Calculated properties

compound	system	method	shortest N–Rh bond length between adsorbate and surface [Å]	N–O bond distance in the adsorbate [Å]
NO adsorbed on Rh(111) precovered with 1.9 (MeCp) per nm²	1.57 nm² cell	rev-vdW-DF2	2.01	1.23